Ba2BiTaO6 (R-3), gap: HSE06, wavelength: 589, thickness: 500 by HSE06 (with PBE's spin-orbit coupling added) -> computed difference between the minimum direct and fundamental band gaps including spin–orbit coupling 0.03 eV